First-principles data

Compound	Space group	System	Method	Remark	Result
Mo$_{3}$S$_{4}$Se$_{2}$	-	I substitutional on S (site 3 of 4) in a sheet, 1 in 12	PBE0@PBE	doubtful	electron affinity 3.2 eV
ScAlN2	P3m1	neutral N vacancy (site 7 of 8), 48-atom cell	GGA-PBE	-	M$_{tot}$ per cell 1 μ_B; maximum site-projected spin moment 0.136 μ_B
In$_{4}$As$_{3}$Sb	P$\bar{4}$3m, #215	-	LAK	-	E$_{form}$ -0.4 eV atom⁻¹
stannite Cu$_{2}$HgSnSe$_{4}$	I$\bar{4}$2m, #121	Mn substitutional on Cu, 25% Mn	GGA-PBE	doubtful: the moment doesn't fit the electron count, so bands are partly filled on this k-mesh	M$_{tot}$ per cell 4.313 μ_B; maximum site-projected spin moment 3.978 μ_B
CoCu	P6$_{3}$/mmc, #194	(10$\bar{1}$0) surface plane, 4.3 Å film	GGA-PBEsol	-	electron work function 4.9 eV
TiTaC	R3m	(11-20) surface, 7.7 Å film	GGA-PBE	-	theoretical bandgap energy 0.0 eV
In$_{3}$GaSe$_{3}$S	P3m1, #156	neutral In-on-Se antisite (site 3 of 3), 32-atom cell	r2SCAN+D3(BJ)	-	M$_{tot}$ per cell 1 μ_B; maximum site-projected spin moment 0.138 μ_B
GeTiO$_{3}$	R$\bar{3}$, #148	-	rev-vdW-DF2	-	m$_{e}$* 1.58 mₑ